First-principles data

Lu/BP(001) interface; r²SCAN with HSE06 band edges (remark: this method failed a lab check: a barrier's change between two contacts on one III–V crystal; this method failed a lab check: a barrier's change between two nitrides or other such compounds on Si or Ge); electron Schottky barrier 0.650 eV; hole Schottky barrier 1.30 eV